| Formula | Symmetry | System | Functional | Minimum ħω_p over polarizations [eV] | Intermediate-to-maximum principal plasma frequency ratio | Optical reflectivity at a wavelength of 633 nm [%] | LSPR quality factor −ε′/ε″ (λ = 633 nm) | Perceptual lightness L* | a* value |
|---|---|---|---|---|---|---|---|---|---|
| cubic IrAlSi | F-43m, #216 | wavelength: 633, thickness: 10 | DFT (PBEsol) | 7.35 | 1 | 68 | 1.33 | 73 | 21 |